First-principles data

formula  space group  system  method  result
Y3CS  C2, no. 5  spin-orbit: if heavy  anisotropic Eliashberg theory in r²SCAN  anisotropic Eliashberg T_c (r2SCAN, with any spin-orbit correction) 0.0 K
CdSbAs  I212121  temperature: 600, bands: hse06, doping: 19  r²SCAN's bands fitted to HSE06's (with spin-orbit coupling)  bandgap of the input band structure (HSE06 with spin-orbit coupling, negative if the bands overlap) 0.47 eV
La2Si7C5N4F2(100)  Cmc2_1, no. 36  -  r2SCAN meta-GGA  ionization potential 6.48 eV
Pb2TeI2  R-3m, no. 166  -  r²SCAN+rVV10  shear modulus 10 GPa; elastic modulus 27 GPa
AgScS2  I4_1md, no. 109  -  r²SCAN+rVV10  volume 19.4 Å³ per atom
Y2VO4(AsO4)  I-4m2, no. 119  -  r2SCAN meta-GGA  heat of formation -2.96 eV atom⁻¹
Ga4Sb3As  P-43m, no. 215  -  HSE06 with spin-orbit coupling  HSE06 direct–fundamental gap difference including SOC 0.24 eV; SOC-induced band gap narrowing (HSE06) 0.22 eV
antiperovskite Rb3AuO  -  -  r2SCAN meta-GGA  heat of formation -0.74 eV atom⁻¹
chalcopyrite GaAlP2  -  temperature: 300  HSE06 hybrid DFT  largest principal value of the lattice thermal conductivity tensor at room temperature (HSE06, phonon BTE) 46.92 W/m-K; average isotopically pure lattice thermal conductivity at room temperature (BTE, HSE06) 46.91 W/m-K; four-phonon scattering fraction for heat-carrying phonons at room temperature (BTE, HSE06) 5.9 %; MFP below which phonons contribute 50% of κ_lat at room temperature (HSE06, BTE) 889.3 nm; HSE06 lattice thermal conductivity in the a direction at room temperature from the phonon BTE 45.59 W/m-K; HSE06 phonon thermal conductivity in the b direction at room temperature from Boltzmann transport theory 45.59 W/m-K
NaLi2Ca3Mg3SbAs2Te3  P31m, no. 157  -  r²SCAN with the gap of HSE06, with independent particles  highest principal refractive index n_max (532 nm) 3.08
Sc2SiBSe  P-6m2, no. 187  -  r2SCAN meta-GGA  E_hull (compound itself excluded from the hull) 48 meV per atom; D(E_F) 0.33 per eV per atom
NiTa2O6  Pbcn  -  r²SCAN+U  heat of formation -2.79 eV atom⁻¹